| Crystal | System | Theory | Remark | co-adsorption energy of both molecules before reaction, negative if bound [eV] | Overall reaction energy ΔE (isolated reactants → isolated products) [eV] | Reaction energy from separated reactants to separated products at the most favorable site found [eV] | Energy of reaction with all products still adsorbed, relative to the isolated reactants [eV] | Desorption energy of the two gas-phase products [eV] |
|---|---|---|---|---|---|---|---|---|
| (101) surface of α-cristobalite SiO2 with 4.9 Q³ silanols per nm² | reaction O-H* + Si(OEt)4 + H2O → O-Si(OEt)3* + EtOH + H2O (first ligand exchange), in-plane supercell area of 1.63 nm² | HSE06-D3(BJ)//r²SCAN+rVV10 | not checked against measurements | -2.11 | -0.94 | -1.17 | -2.02 | 1.08 |